crystal & symmetry & system & method & energy relative to the unstrained cell [meV/atom] & uniaxial stress, positive in tension [GPa] \\
\hline
Li₂FeNi₃O₈ & R-3m & uniaxially strained by -1.5% along [0001] & PET-OMat-S (machine-learned potential) & 1.307 & -2.799 \\
GeSiN₂O & Cm & uniaxially strained by -1.5% along [010] & PBE & 2.051 & -3.024 \\